DFT results

first transition state in the aqueous cleavage of the Si-Si bond of Si(OSiH3)3-SiH3 (a cluster model of silicon under its native oxide) by OH⁻, 3 further explicit waters, etchant at 1 mol/L, associative path; at this point: Si-O forms and H transfer by B3LYP-D4/C-PCM => length of the Si–Si bond to the leaving group 2.323 Å, magnitude of the unstable-mode frequency 824 cm⁻¹, silicon–oxygen separation along the forming bond 2.863 Å, angle between the forming bond and the leaving-group bond 69 °
the third transition state in the aqueous cleavage of the Si-Si bond of Si(NH2)3-SiH3 (a cluster model of silicon-rich nitride) by HF, 3 further explicit waters, etchant at 1 mol/L, associative path; at this point: 2 H transfers by B3LYP-D4/C-PCM => length of the Si–Si bond to the leaving group 2.366 Å, magnitude of the unstable-mode frequency 1052 cm⁻¹
first transition state in the aqueous cleavage of the Si-Si bond of Si(SiH3)2(OH)-SiH3 (a cluster model of silicon) by HF, 4 further explicit waters, etchant at 1 mol/L, associative path; at this point: Si-F forms by B3LYP-D4/C-PCM => length of the Si–Si bond to the leaving group 2.387 Å, magnitude of the unstable-mode frequency 113 cm⁻¹, silicon–fluorine separation along the forming bond 2.168 Å, angle between the forming bond and the leaving-group bond 176 °
third transition state in the aqueous oxidation of the Si-Si bond of Si(GeH3)(SiH3)(OH)-SiH3 (a cluster model of SiGe) by peracetic acid, 3 further explicit waters, etchant at 1 mol/L, multistep oxidation; at this point: Si-O forms, Si-Si breaks, O-O breaks and 3 H transfers by B3LYP-D4/C-PCM => length of the Si–Si bond to the leaving group 2.426 Å, magnitude of the unstable-mode frequency 460 cm⁻¹